First-principles data

With HSE06@PBE, we obtain for the (0001) corundum-type diindium trioxide surface (slab thickness = 9.7 Å) a calculated band gap of 2.83 eV. Experiment gives bulk In2O3 (corundum (α), R-3c) an optical gap of 3.7 eV.